{"compound": "Ca6Mg3Al intermetallic", "space_group": "P21/m", "system": "(101) facet", "method": "DFT (r2SCAN)", "surface energy σ [J/m^2]": 0.7}
{"compound": "V12Cu3Ga5N4 (vanadium copper gallium nitride)", "space_group": "R3", "system": "(01-12) facet", "method": "DFT (r2SCAN)", "surface energy σ [J/m^2]": 2.5}
{"compound": "CdSbAs", "space_group": "I212121", "system": "(110) facet", "method": "r2SCAN+rVV10", "remark": "may be polar", "surface energy σ [J/m^2]": 0.8}
{"compound": "BNO4", "space_group": "P21/c", "system": "(010) facet", "method": "r2SCAN+rVV10", "remark": "perhaps lowered by a distortion", "surface energy σ [J/m^2]": 0.2}